Computed values

ordered In₀.₅Al₀.₅Cl₃ (C2), uniaxial [100] strain of +1.5% | PET-MAD-S 1.6+D3(BJ) (machine-learned potential) | volume 24.5 A^3/atom
Mg₅HgS₄Se₂ (P3m1) | PBEsol | CBM effective mass 0.20 m0
Mn₁₄FeSn (Amm2) | r2SCAN (remark: doubtful) | volume 15.3 A^3/atom
TaCu (Pm3̄m) | LDA | volume 14.2 A^3/atom
ZnPbTe₂ (P4/mmm) | optB88-vdW | lowest zone-center optical phonon frequency (negative if imaginary) -81.71 1/cm
ordered Sr₀.₂₅Ca₀.₇₅S (Cmmm) | PET-OMat-S (machine-learned potential) | lowest zone-center optical phonon frequency (negative if imaginary) 105.5 1/cm
Cd₂SnS₂Te (P3̄m1) | PET-OMAD-S (machine-learned potential) (remark: without LO-TO splitting) | ω_max(Γ) 210 1/cm
HfSc5Ru8In2 (P2/m) | r2SCAN | θ_D from elastic constants 373.3 K